Calculated properties

DFT-PBEsol gives hexagonal Nb5Ge3 (after r2SCAN structural relaxation) a product of bulk resistivity and electron mean free path for current along a, with constant mean free path of 33.3 ×10⁻¹⁶ Ω m², a c-axis ρ₀λ figure of merit in the constant-mean-free-path approximation of 20.1 ×10⁻¹⁶ Ω m² and a ρ×λ figure of merit (constant mean free path, from the isotropic average of the conductivity tensor) of 27.3 ×10⁻¹⁶ Ω m². PBEsol on r2SCAN+rVV10 geometries predicts that a vacuum-separated ZrO2 (001) slab containing 6 cation layers and constructed from the monoclinic structure (space group P21/c) (after adsorption of 1 H2O per 27 Å² on each of the two surfaces) (remark: the same calculation in r2SCAN+rVV10 missed its lab check) has a surface energy σ (mean of both faces, relative to the crystal and free H2O at 0 K) of 0.38 J/m^2 and a ΔE_ads per H2O vs. the bare slab (exothermic if negative) of -1.958 eV. ωB97M-V//ωB97X-D3(BJ) predicts that the ionizing electron–GeH(NH2) collision in the gas phase that yields the GeH cation, a neutral NH2 fragment and 2 free electrons (remark: not checked against measurements) has an Eth (thermochemical, 0 K) of 11.42 eV. RPBE//rev-vdW-DF2 predicts that the decomposition of chemisorbed or physisorbed AlBr3 to surface-bound AlBr2 and Br on Al/Sc-terminated Al3Sc(111) has an activation energy from the adsorbed reactant of 0.12 eV and an energy of the activated complex relative to the reactant in the gas phase of -0.94 eV. r2SCAN-D4//ωB97X-D3(BJ) gives e + WF → W+ + F- + e (ion-pair production, gas phase) (remark: not checked against measurements; includes a large, rough spin-orbit shift) an Eth (thermochemical, 0 K) of 10.06 eV. RPBE predicts that the point defect Zn_Ru in B2 ruthenium aluminide (remark: not checked against measurements) has a relaxation volume ΔV_rel of 2.2 Å3, a rate of change of formation energy with (001) in-plane biaxial tensile strain of -28 meV/% and a formation energy change per unit tensile strain under [100] uniaxial stress of -10 meV/%. DFT-HSE06 predicts that Sc4BCl6 [Pbam, orthorhombic] (r2SCAN-relaxed structure, c < a < b) has an average carrier speed at the Fermi level of 3.02 ×10⁵ m/s. ωB97M-V//ωB97X-D3(BJ) gives dissociative electron attachment to gas-phase GaOCl yielding O⁻ and GaCl (remark: not checked against measurements) an Eth (thermochemical, 0 K) of 1.42 eV.